Al4Ga2Te3Se3, sheet
functional: PET-OMAD-S (machine-learned potential)
remark: doubtful: the cell and its end members may not have kept one structure
enthalpy of mixing from the two-dimensional end members Al₂TeSe and Ga₂TeSe of the same structure type: -9.846 meV atom⁻¹

ordered Al₀.₅Ga₀.₅Te₀.₅Se₀.₅, freestanding sheet
functional: HSEsol
remark: doubtful: it includes the strain energy of another functional's geometry
enthalpy of mixing from the two-dimensional end members Al₂TeSe and Ga₂TeSe of the same structure type: -2.150 meV atom⁻¹

ordered Al₀.₂₅Ga₀.₇₅Te₀.₅Se₀.₅, freestanding sheet
functional: DFT (PBEsol)
enthalpy of mixing from the two-dimensional end members Al₂TeSe and Ga₂TeSe of the same structure type: 10.82 meV atom⁻¹